First-principles data

layered hexagonal GaN alloyed with Gd (33.3% of the cation sublattice), flat layers imposed, in-plane lattice fixed to that of wurtzite (0001) at -1% biaxial strain, one Ga32Gd16N48 special quasirandom structure by HSE06 on r²SCAN+rVV10 geometries (remark: not checked against measurements; 4f levels left out) => valence band offset (this phase's VBM minus the wurtzite film's, aligned on the anions) 0.42 eV, lowest unoccupied level with respect to that of the wurtzite film, using the anions for alignment -0.15 eV